First-principles data

According to r2SCAN+rVV10 shifted to the HSE06 gap, orthorhombic antiperovskite Sr3SiO has a refractive index along the a axis at 589 nm of 3.44, a RI at 589 nm (along b) of 3.48 and a refractive index at 589 nm for light polarized along c of 3.51.

At the r2SCAN+U shifted to the HSE06 gap level, KCr3O8 in C2/m shows a refractive index at 17° from [001] at a wavelength of 589 nm of 2.17, a refractive index at 589 nm for light polarized at 24° to a of 2.23 and a principal refractive index at 589 nm approximately along b* of 2.26.

According to r2SCAN shifted to the HSE06 gap, LiHSeO3 in P2_12_12_1 has a refractive index along the a axis at 589 nm of 1.64, a RI at 589 nm (along b) of 1.74 and a refractive index at 589 nm for light polarized along c of 1.77.

At the r2SCAN shifted to the HSE06 gap level, KNb(PO4)2 in C2/c shows a refractive index at 5° from [001] at a wavelength of 589 nm of 1.80, a RI at 589 nm (along b) of 1.84 and a refractive index at 589 nm nearly normal to the bc plane of 1.85.

At the r2SCAN shifted to the HSE06 gap level, RhSi3P3 in P1 shows a refractive index at 589 nm for light polarized at 32° to b of 4.80, a refractive index at 589 nm for light polarized at 58° to a of 5.19 and a refractive index at 23° from [001] at a wavelength of 589 nm of 6.13.

According to r2SCAN shifted to the HSE06 gap, radium technetium oxide (Ra3Tc2O8) in R-3m has a RI at 589 nm (polarization ⊥ c) of 2.09 and a refractive index at 589 nm for light polarized along c of 2.12.

At the r2SCAN shifted to the HSE06 gap level, Eu(OH)Cl in P6_3mc shows a RI at 589 nm (polarization ⊥ c) of 1.89 and a refractive index at 589 nm for light polarized along c of 1.83.

At the r2SCAN+rVV10 shifted to the HSE06 gap level, RbK4CuO2Se in P4/mmm shows a RI at 589 nm (polarization ⊥ c) of 1.80 and a refractive index at 589 nm for light polarized along c of 1.84.